| Formula | Symmetry | experiment | Functional | Remark | Result |
|---|---|---|---|---|---|
| orthorhombic In₂B₃As₅ | Imm2, No. 44 | - | r²SCAN+rVV10 | doubtful: it includes the strain energy of another functional's geometry | E_form 0.06 eV/atom |
| trigonal Co₃PdPt₂ | P3m1, No. 156 | - | MACE-MPA-0 (machine-learned potential) | - | second-order elastic constant C44 66.35 GPa; Poisson's ratio νH in the Hill approximation 0.324; longitudinal acoustic velocity (polycrystalline average) 4.877 km s⁻¹; polycrystalline shear wave velocity 2.487 km s⁻¹; θD from elastic constants 346.9 K |
| monoclinic ordered Mg₀.₅Zn₀.₅Se | Cm, No. 8 | - | PET-MAD-S 1.6 (machine-learned potential) | - | volume 24.5 Å³/atom |
| tetragonal KBi₂TaO₆ | P4mm, No. 99 | - | r²SCAN | - | CBM effective mass 0.39 mₑ |
| 9R-barium manganese trioxide | R-3m, No. 166 | BaMnO3 (hexagonal, P63/mmc): ordered moment 3 μB (for Mn, 1.8 K) | LDA+U | not the ground state | maximum spin magnetic moment on a single atom 2.954 μ_B |
| orthorhombic HfMoSi₂ | Pmm2, No. 25 | - | LDA | without LO-TO splitting | top zone-centre optical mode 400 1/cm |
| SrRuO3 | C2/m | - | LDA | - | mean density of states in a window of roughly ±0.4 eV centred on EF 0.615 states/eV per atom |
| rhombohedral Hf₄VN₅ | R-3m, No. 166 | - | TPSS | - | mean density of states in a window of roughly ±0.2 eV centred on EF 0.406 states/eV per atom |